Simulation summary

r2SCAN+rVV10 gives C$_{16}$H$_{10}$CdCl$_{2}$N$_{10}$S$_{2}$ (P$\bar{1}$) an electron band mass of 4.30 m0.
r2SCAN+U predicts that Ba$_{2}$TiVO$_{6}$ (I4/mmm) has an electron band mass of 0.94 m0.